crystal  symmetry  theory  colour CIELAB (L*)  colour CIELAB (a*)  colour CIELAB (b*)  colour CIELAB (C*)
ZrTiW  Imma  r²SCAN  81  -2  -2  3
Ca$_3$Pd$_4$P$_4$  Pmmm, #47  r²SCAN  66  6  0.00  6
Ba2RhIn2  C2/m  r²SCAN  77  1  5  5
BaMg$_4$Al  Pmma, #51  r²SCAN  87  -1  -2  2
CaPt$_4$P$_2$  P4$_2$/mnm, #136  r²SCAN  78  0.00  9  9
Sc$_5$HfN$_4$  C2/m, #12  r²SCAN  73  -2  21  21
CoPd$_2$Ag  R-3m, #166  r²SCAN  81  1  1  2
Co$_2$AuAl$_3$  P4/mmm, #123  r²SCAN  72  -1  -3  3
V$_2$CAs MAX phase  -  r²SCAN  78  -1  15  15
Co$_2$B  I4/mcm, #140  r²SCAN  78  4  0.00  4
Rh4BeSi2  P4/mmm  r²SCAN  75  2  4  5
Ca$_3$Zn$_4$Ga$_2$  C2/m, #12  r²SCAN  84  1  10  10
CaYCu$_4$Si$_4$  P4/mmm, #123  r²SCAN  73  -1  3  3
Ag$_3$Te  I4/mmm, #139  r²SCAN  76  -3  2  3
Hf$_2$CuAl$_3$  Cm, #8  r²SCAN  75  0.00  2  2
Y$_3$Mg$_3$IrCuAg  P-6, #174  r²SCAN  80  4  4  5